compound; symmetry; case; method; remark; result
amorphous phase of HfO2; -; reaction Hf-O + H2 → Hf-H + H-O of one molecule with one Hf-O bond, at one 1.91 Å bond picked for a low product, with the attacked Hf bonded to 6 O, and the leaving O to 2 Hf at an angle of 140° to the bond; PBE0-D3(BJ) on r²SCAN+rVV10 geometries; "barely checked against measurements; a learned potential made the glass; other bonds change too; probably about 0.2 eV too low, to judge by coupled cluster on molecules; the search is unsure in glasses with a metal; the attacked bond doesn't fully break"; transition-state energy (relative to the free gas and the empty glass) 1.65 eV
clean RuAl(110); -; O atom (bonded to C and Ti) of intact adsorbed Ti(OMe)4, coverage 1.00 per nm²; RPBE ΔSCF on r²SCAN+rVV10 geometries; not checked against measurements; core-level O 1s binding-energy shift (relative to O bonded to C and Ti in gaseous Ti(OMe)4, after adding the adsorbate-free surface's work function) -1.27 eV
α-quartz SiO2; P3221; C on O's site next to interstitial F, in its lowest form at each charge; r2SCAN; not checked against measurements; "relaxation volume (charge +1, Fermi level at the valence band top) 12.4 Å³; relaxation volume (charge +1, Fermi level at the conduction band bottom) 27.3 Å³; slope of the formation energy with tensile biaxial strain in the (001) plane (charge +1, Fermi level at the valence band top) -45 meV/%; slope of the formation energy with tensile strain under uniaxial stress along [100] (charge +1, Fermi level at the valence band top, minimum over orientations) -36 meV/%; slope of the formation energy with tensile strain under uniaxial stress along [100] (charge +1, Fermi level at the valence band top, maximum over orientations) -7 meV/%"
an extra Mo atom in amorphous Si4O5N2; -; mean over cells' lowest sites; r²SCAN+rVV10 on r²SCAN geometries; "not checked against measurements; a learned potential made the glass"; "transition level above valence band (+2/+1) 1.28 eV; transition level above valence band (+1/0) 1.70 eV"
cleavage of the V–O bond by H3PO4 in water for the VO(OH)2-OVO(OH)2 cluster model of V2O5; -; 3 further explicit waters, etchant at 1 mol/L, a path on which the metal first binds the new group; LC-ωPBE-D3(BJ)/SMD//B3LYP-D4; "this method missed its lab check; in ωB97M-V/SMD it lies below a neighboring minimum, so is no barrier from that side; includes the metal's uptake of water; the metal may hold too few waters; forms with a further bridge, which can be much lower, were left out"; Gibbs energy of the second transition state relative to the separated reactants (H transfer, 25 °C) 28.2 kJ/mol
gas-phase reaction CH2CHOH → C2H2 + H2O; -; -; transition-state theory on r²SCAN-D4//PBE0-D3(BJ) with Lindemann falloff; the same calculation in ωB97M-V missed its lab check on main-group rates; log10 of the rate constant in s⁻¹ (300 °C, in 100 Pa of N2) -16.0
amorphous WO3 with 4.1 OH per nm² (a model of tungsten's native oxide); -; "reaction [C4H9O3P]H* + Ru(EtCp)2 → [C4H9O3P]Ru(EtCp)* + EtCpH (Ru(EtCp)2 = bis(ethylcyclopentadienyl)ruthenium) at a full inhibitor layer of butylphosphonic acid (bound by BuPO3H2 + OH* → PC4H10O3* + H2O; 1.4 per nm²), 1.46 nm² cell, gas at 10 Pa"; transition-state theory on HSE06-D3(BJ)//r²SCAN+rVV10; "not checked against measurements; its electronic state is in doubt; may be too low, as electrons probably enter the slab's coarsely sampled conduction band; one patch of a glass that a learned potential made; with estimated vibrations"; log10 of the rate constant of the reaction from the adsorbed state in s⁻¹ (250 °C) -16.0
one Li atom on free-standing monolayer h-BN with a single B vacancy; -; -; r²SCAN+rVV10; this method missed its lab check; "binding energy (at its deepest site, against the free atom, positive if bound) 5.16 eV; energy relative to the free atom (at the transition state for passing through) -3.53 eV; energy relative to bulk Li (at its deepest site) -3.54 eV; energy relative to bulk Li (at the transition state for passing through) -1.91 eV; energy relative to an adatom on the pristine sheet (at its deepest site) -5.01 eV; energy relative to an adatom on the pristine sheet (at the transition state for passing through) -3.38 eV"